Crystal; Symmetry; Method; Result
BaAgZnAlTe₄; I4̄; r2SCAN+rVV10; energy above competing phases 84 meV/atom
BaLaScRuSiO3; P4/nmm; r2SCAN meta-GGA; "energy above competing phases -1 meV/atom; states at Fermi level 0.22 per eV per atom"